compound & space group & system & functional & calculated band gap E$_{g}$ [eV] \\
\hline
Al$_{3}$InP$_{4}$ & #215 & uniaxial [001] strain of +0.5% & GGA-PBEsol & 1.62 \\
Co4Pd3Ni & Amm2 & -3% biaxial strain in the (001) plane & GGA-PBEsol & 0.00 \\